First-principles data

formula  symmetry  lab value  functional  ΔEf [eV atom⁻¹]
Cu5Al3Pt4Ta2Ti2  Fmm2  -  PET-OMat-S (machine-learned potential)  -0.4
TiBaO3  C2221  TiBaO3 (P4mm): formation enthalpy -1659.8 kJ/mol (298 K)  DFT-r2SCAN  -3.4